{"formula": "the reaction SiICH3* → CH3* + SiI* on Si-terminated hexagonal MoSi2(10-11)", "xc": "rev-vdW-DF2", "remark": "this method missed its lab check", "forward barrier Ea,fwd, referenced to the adsorbed reactant [eV]": 1.27}